Calculated properties

Al36 B11 Ir1 N48 in P1 by DFT (r2SCAN) → formation energy -1.29 eV/atom